Simulation summary

crystal  symmetry  method  result
Ca2PbVCl8  P2/m, no. 10  r2SCAN+U+rVV10 shifted to the HSE06 gap  onset of direct absorption at 1 per μm 4.53 eV; computed onset above band gap 0.83 eV; onset of direct absorption at 10 per μm 5.65 eV; direct absorption at 589 nm 0.00 per μm; efficiency of an ideal solar cell 0.5 μm thick by direct absorption 0.1 %
Zr2Ta3Si4  P2_1/c, no. 14  r2SCAN  nearest neighbours (Si–Si) 2.41 Å; nearest neighbours (Ta–Si) 2.55 Å; nearest neighbours (Zr–Si) 2.74 Å
NaTlPtO4  Imma, no. 74  r2SCAN  distance to the next valence band 0.00 eV
Ca6Bi3As  P2_1/c, no. 14  r2SCAN+rVV10  field gradient Vzz (As) 3.83 ×10²¹ V/m²; field gradient's asymmetry (As) 1; quadrupole coupling size (As) 28.8 MHz; highest NQR line (As) 16.6 MHz